DFT results

formula; space group; system; method; result; observed
YLuInF7; Amm2; -; GGA-PBEsol; electron effective mass m* 0.98 m₀; -
orthorhombic CdMg2S2Se; Cmc21; -; PET-OMAD-S (machine-learned potential); "G_VRH 15.79 GPa; Young's modulus E in the Hill approximation 43.15 GPa; isotropic Poisson ratio (VRH) 0.367; polycrystalline longitudinal sound velocity 4.654 km s⁻¹; transverse elastic wave velocity in the polycrystal 2.136 km s⁻¹; Debye temperature ΘD from the average sound velocity 247.3 K"; -
zinc-blende gallium mononitride; F-43m; under uniaxial strain of -1.5% in the [111] direction; DD-PBE0; computed energy gap 3.01 eV; unstrained GaN (zincblende, F-43m): band gap = 3.3 eV (0 K, direct)
tetragonal BaAuSi2Ge; I4mm; -; GGA-PBEsol; E_f -0.47 eV atom⁻¹; -